TiPtSi2 in P4/mmm by GGA-PBE (remark: without LO-TO splitting) → ω_max(Γ) 341 cm⁻¹
rutile WO2 in P42/mnm by GGA-PBE (remark: without LO-TO splitting) → ω_max(Γ) 696 cm⁻¹